DFT results

Task: estimate the r²SCAN+rVV10 result for amorphous B₀.₅Y₀.₃₂Al₀.₁₈O₁.₀₉N₀.₂₇ (remark: a learned potential made the glass).
Answer: phonon heat capacity Cv(100 K) in the harmonic approximation 0.228 J g⁻¹ K⁻¹, phonon heat capacity Cv(150 K) in the harmonic approximation 0.351 J g⁻¹ K⁻¹, phonon heat capacity Cv(200 K) in the harmonic approximation 0.452 J g⁻¹ K⁻¹, phonon heat capacity Cv(250 K) in the harmonic approximation 0.536 J g⁻¹ K⁻¹, phonon heat capacity Cv(300 K) in the harmonic approximation 0.604 J g⁻¹ K⁻¹ and phonon heat capacity Cv(400 K) in the harmonic approximation 0.707 J g⁻¹ K⁻¹

Task: estimate the r²SCAN+rVV10 result for amorphous (In₂O₃)₀.₂₅(SnO₂)₀.₃₆₂(GeO₂)₀.₂₃₇(ZnO)₀.₁₅ (remark: a learned potential made the glass; this method failed its lab check; its conductivities tend to be low).
Answer: Allen–Feldman thermal conductivity κAF at T = 600 K 0.833 W/m·K

Q: What does r²SCAN+rVV10 give for amorphous (Al₂O₃)₀.₄₉₃(ZrO₂)₀.₅₀₇ (remark: a learned potential made the glass)?
A: The phonon heat capacity Cv(500 K) in the harmonic approximation is 0.754 J g⁻¹ K⁻¹ and the phonon heat capacity Cv(600 K) in the harmonic approximation is 0.788 J g⁻¹ K⁻¹.

Q: What does r²SCAN give for amorphous Fe69Nb18B13 (remark: a learned potential made the glass)?
A: The phonon heat capacity Cv(500 K) in the harmonic approximation is 0.423 J g⁻¹ K⁻¹ and the phonon heat capacity Cv(600 K) in the harmonic approximation is 0.429 J g⁻¹ K⁻¹.

Q: What does r²SCAN with HSE06's shift give for amorphous Si₀.₆₁Ca₀.₂₂B₀.₁₇O₀.₅₅N₀.₇₆ (remark: a learned potential made the glass)?
A: The calculated Tauc gap energy ET is 5.029 eV and the index of refraction (n) for 633 nm light is 1.847.

Task: estimate the r²SCAN+rVV10 result for amorphous (ZrO₂)₀.₆₀₆(Nb₂O₅)₀.₂₁₂(TiO₂)₀.₁₈₂ (remark: a learned potential made the glass).
Answer: phonon heat capacity Cv(100 K) in the harmonic approximation 0.188 J g⁻¹ K⁻¹, phonon heat capacity Cv(150 K) in the harmonic approximation 0.297 J g⁻¹ K⁻¹, phonon heat capacity Cv(200 K) in the harmonic approximation 0.381 J g⁻¹ K⁻¹, phonon heat capacity Cv(250 K) in the harmonic approximation 0.444 J g⁻¹ K⁻¹, phonon heat capacity Cv(300 K) in the harmonic approximation 0.491 J g⁻¹ K⁻¹ and phonon heat capacity Cv(400 K) in the harmonic approximation 0.550 J g⁻¹ K⁻¹

Q: What does r²SCAN+rVV10 give for amorphous La₀.₅Zr₀.₅O₁.₀₇N₀.₄₆ (remark: a learned potential made the glass)?
A: The electronic contribution to the dielectric constant is 5.23 and the static relative permittivity is 28.3.

Task: estimate the r²SCAN result for amorphous Zr50Cu50 (remark: a learned potential made the glass).
Answer: phonon heat capacity Cv(100 K) in the harmonic approximation 0.225 J g⁻¹ K⁻¹, phonon heat capacity Cv(150 K) in the harmonic approximation 0.271 J g⁻¹ K⁻¹, phonon heat capacity Cv(200 K) in the harmonic approximation 0.292 J g⁻¹ K⁻¹, phonon heat capacity Cv(250 K) in the harmonic approximation 0.302 J g⁻¹ K⁻¹, phonon heat capacity Cv(300 K) in the harmonic approximation 0.308 J g⁻¹ K⁻¹ and phonon heat capacity Cv(400 K) in the harmonic approximation 0.314 J g⁻¹ K⁻¹